{"formula": "LiCu2Si", "sg": "Fm-3m, no. 225", "xc": "r2SCAN-L", "formation energy from the elements [eV per atom]": -0.18}
{"formula": "NiGaO3", "sg": "P63/mmc, no. 194", "case": "(11-20) in-plane biaxial strain of +1%, no out-of-plane cell relaxation", "xc": "GGA-PBEsol", "magnetic moment [μB per atom]": 0.20}
{"formula": "KSnSeS2", "sg": "P1", "xc": "rev-vdW-DF2", "remark": "doubtful: it includes the strain energy of another functional's geometry", "formation energy from the elements [eV per atom]": -0.73}
{"formula": "RbLiAg2Te2", "sg": "P-3m1, no. 164", "xc": "optB88-vdW", "formation energy from the elements [eV per atom]": -0.64}
{"formula": "Pt4AgTi4Cu", "sg": "Pmm2, no. 25", "xc": "HSE", "remark": "doubtful: the cell and its end members may not have kept one structure", "mixing energy relative to Pt4AgCu5 and Pt4AgTi5 in the Pmmm structure [meV per atom]": -48.77}
{"formula": "NiSnO3", "sg": "R-3", "case": "-2.25% uniaxial strain along [11-20]", "xc": "r²SCAN", "largest atomic spin magnetic moment [Bohr magnetons]": 1.688, "strain energy per atom [meV per atom]": 3.962, "uniaxial normal stress (compression negative) [GPa]": -4.997}
{"formula": "Al2CO", "sg": "R-3m, no. 166", "case": "+3% biaxial strain parallel to (11-20)", "xc": "HSE", "lowest zone-centre optic mode frequency (negative when imaginary) [cm-1]": 133.4}
{"formula": "Ir5Ru3", "sg": "P4/mmm, no. 123", "xc": "SevenNet-l3i5 (machine-learned potential)", "formation energy from the elements [eV per atom]": -0.03}